Computed values

1. c-boron phosphide, interstitial Cr atom (Cr_i): r2SCAN meta-GGA (remark: a lower state may be missing) number of unpaired electrons (q = +2) 2, number of unpaired electrons (q = +1) 1, number of unpaired electrons (q = 0) 0.0, on-site magnetic moment of Cr in the +2 charge state, integrated over the PAW sphere 1.16 μB, on-site magnetic moment of Cr in the +1 charge state, integrated over the PAW sphere 0.61 μB
2. zinc-blende boron arsenide, substitutional Zr impurity at the B site (ZrB): r2SCAN meta-GGA number of unpaired electrons (q = +1) 0.0, number of unpaired electrons (q = 0) 1